the study of a defect (r²SCAN, against HSE06's band edges) gives the sodium interstitial in Ag2BeSiS4 [I-4] a defect's formation energy in mid-gap, under the growth that favours it of 2.32 eV and an interstitial's formation energy in mid-gap, from its element of 0.11 eV. the study of a defect (r²SCAN, against HSE06's band edges) predicts that a chromium dopant on a silicon site in 4H-SiC [P63mc] has a defect's formation energy in mid-gap, under the growth that favours it of 1.84 eV. the study of a defect (r²SCAN, against HSE06's band edges, with one trapped carrier's self-interaction removed) gives a lithium dopant on a zinc site in ZnIn2GeN4 [I-42m] a defect's formation energy in mid-gap, under the growth that favours it of 1.40 eV. the study of a defect (r²SCAN, against HSE06's band edges) gives a manganese dopant on a scandium site in La3Sc5O12 [Ia-3d] a defect's formation energy in mid-gap, under the growth that favours it of 0.13 eV. the study of a defect (r²SCAN, against HSE06's band edges, with one trapped carrier's self-interaction removed) gives a scandium dopant on a zirconium site in ordered Zr0.75Ti0.25O2 [I-42m] a defect's formation energy in mid-gap, under the growth that favours it of 0.05 eV. the study of a defect (r²SCAN+rVV10, against HSE06's band edges) predicts that the nitrogen interstitial in Ba2SiTe4 [P21/m] has a defect's formation energy in mid-gap, under the growth that favours it of 2.73 eV and an interstitial's formation energy in mid-gap, from its element of 0.63 eV. the study of a defect (r²SCAN, against HSE06's band edges, with one trapped carrier's self-interaction removed) predicts that interstitial H in CeNBr [P4/nmm] has a defect's formation energy in mid-gap, under the growth that favours it of 0.73 eV. the study of a defect (r²SCAN+rVV10, against HSE06's band edges) gives a palladium dopant on a silver site in Ag2HgGeTe3S [Cm] a defect's formation energy in mid-gap, under the growth that favours it of 1.15 eV.